| crystal | space group | system | method | result |
|---|---|---|---|---|
| MgZn7Se8 | F-43m | Pb on Zn's site, an ordered alloy, on the 4b site with 4 Se neighbours at a mean 2.47 Å | HSE06 | full width at half maximum of the emission band at 300 K for electron capture at charge +1 0.31 eV |
| tetragonal ZrSiO4 | #141 | zirconium-site rhodium (Rh_Zr) | DD-RSH-CAM | full width at half maximum of the emission band at 300 K for electron capture at charge 0 0.70 eV |